With HSE (25% exact exchange in Si, 33% in Ge) defect energies in mass action, we obtain for Si with 35% Ge, doped with 10^19.4 cm⁻³ Ga, grown at 400 °C (remark: an upper limit) a log10 of the compensating charge concentration in cm⁻³ of 12.

With r2SCAN meta-GGA, we obtain for NiRh2Sb3Te3 (P212121, No. 19) a volumetric mass density of 8.46 g/cm3, a formation energy ΔEcp relative to the most competing phases of 37 meV per atom, a cohesive energy (E_coh) of 3.75 eV atom⁻¹ and a total DOS at the Fermi energy of 0.32 per eV per atom.

With r2SCAN meta-GGA, we obtain for As2N6Th5Zn2 (R-3m, No. 166) a total magnetic moment per atom of 0.00 μ_B/atom.

With RPBE, we obtain for Al3Ru2 (001) (I4/mmm, No. 139) a RPBE adsorption energy of H of -0.01 eV, a *CH3 adsorption energy ΔE from RPBE of 0.43 eV and a DFT-RPBE adsorption energy of atomic hydrogen minus that of CH3 of -0.44 eV.

Calculations on CdZn4Cl10 (C2/m) with G0W0 with spin-orbit coupling yield a calculated energy gap of 6.09 eV.

Calculations on cuprostibite (dicopper antimonide) with DFT (PBE) yield a ΔHf of 0.02 eV atom⁻¹. Measurements on Cu2Sb (P4/nmm) find a formation enthalpy of -0.0398 eV/atom.

With the Bethe-Salpeter equation (on r2SCAN's bands), we obtain for O5OsSr (P21/c, No. 14) (gap: G0W0) a Bethe-Salpeter binding energy Eb of the first singlet exciton of 1.392 eV, an E(first bright exciton) − E(S1) of 672 meV, an energy spacing from the lowest singlet exciton (S1) to the first nondark one of 94 meV, a first bright exciton's total oscillator strength of 0.24 per nm³, a first bright exciton's oscillator strength in its most strongly absorbed polarisation of 0.7 per nm³ and an exciton singlet–triplet splitting of 1192.3 meV.

Calculations on the neutral Vac_O defect in O5SbTa (P-1, No. 2) (O-rich growth conditions) with r2SCAN meta-GGA yield a ΔEf of 3.02 eV.

With r2SCAN, we obtain for Si grown at 1200 °C and doped with Ga to 10^17.25 cm⁻³ (remark: an upper limit) a log10 of the compensating charge concentration in cm⁻³ of 12.

With r2SCAN meta-GGA, we obtain for Ca2GeIr2 (Immm, No. 71) a ΔHf of -0.64 eV atom⁻¹.

With PBEsol barriers and modes in the five-frequency model, we obtain for Pb in Ag at 295 °C and −0.3 GPa (remark: positive pressure is hydrostatic tension) a log10 solute diff. coeff. (cm2/s) of -15.79.

With r2SCAN+rVV10, we obtain for GeHg2S4 (I-4, No. 82) a volumetric mass density of 6.13 g/cm3, a formation energy ΔEcp relative to the most competing phases of 5 meV per atom and a cohesive energy (E_coh) of 2.85 eV atom⁻¹.